First-principles data

r2SCAN+D3(BJ)+SOC run on Ca2Pd6Sn (No. 164), (0001) slab, 17.9-Å-thick slab finished: near-Fermi-level density of states (DOS, window half-width ≈ 0.2 eV) = 0.304 states/eV per atom
HISS run on Ga5Ge (No. 65) finished: near-Fermi-level density of states (DOS, window half-width ≈ 0.2 eV) = 0.308 states/eV per atom
rVV10 run on Nb2WS6 (C2/m), sheet, 2 layers (remark: doubtful) finished: near-Fermi-level density of states (DOS, window half-width ≈ 0.2 eV) = 0.377 states/eV per atom
r2SCAN meta-GGA run on MnCo5 (No. 123), (110) slab, 10.3-Å-thick slab (remark: doubtful) finished: near-Fermi-level density of states (DOS, window half-width ≈ 0.2 eV) = 0.731 states/eV per atom
HISS run on CoAl2Si2 (No. 12), (010) slab, 5.5-Å-thick slab finished: near-Fermi-level density of states (DOS, window half-width ≈ 0.2 eV) = 0.263 states/eV per atom
vdW-DF-C09 run on MgYTl (No. 189), (10-10) slab, 6.5-Å-thick slab finished: near-Fermi-level density of states (DOS, window half-width ≈ 0.2 eV) = 1.094 states/eV per atom
DFT (PBEsol) run on In4SnTe5 (No. 139) finished: near-Fermi-level density of states (DOS, window half-width ≈ 0.2 eV) = 0.488 states/eV per atom
HSE06 hybrid DFT run on TiMoAl4, (001) thin film, ~12 Å thick ({001} of the parent tetragonal lattice), outermost Ti replaced by Ni finished: near-Fermi-level density of states (DOS, window half-width ≈ 0.2 eV) = 0.400 states/eV per atom
r2SCAN meta-GGA run on Sc6TaO12 (R-3), (10-11) surface, 11.8 Å film finished: near-Fermi-level density of states (DOS, window half-width ≈ 0.2 eV) = 0.458 states/eV per atom
DFT (PBEsol) run on Ru5Pt2 (Immm) finished: near-Fermi-level density of states (DOS, window half-width ≈ 0.2 eV) = 1.030 states/eV per atom, polycrystalline shear modulus in the Voigt-Reuss-Hill approximation = 187.1 GPa, E_Hill = 470.8 GPa, polycrystalline Poisson's ratio ν (Hill average) = 0.258, polycrystalline longitudinal sound velocity = 6.110 km s⁻¹, S-wave velocity of the polycrystalline material = 3.489 km s⁻¹
HISS run on Nb3Cr (No. 225), (110) slab, 6.7-Å-thick slab (remark: doubtful) finished: near-Fermi-level density of states (DOS, window half-width ≈ 0.2 eV) = 0.918 states/eV per atom
HSE06 hybrid DFT run on CaMgSc2Zn4 (No. 166), (10-10) slab, 4.1-Å-thick slab finished: near-Fermi-level density of states (DOS, window half-width ≈ 0.2 eV) = 0.722 states/eV per atom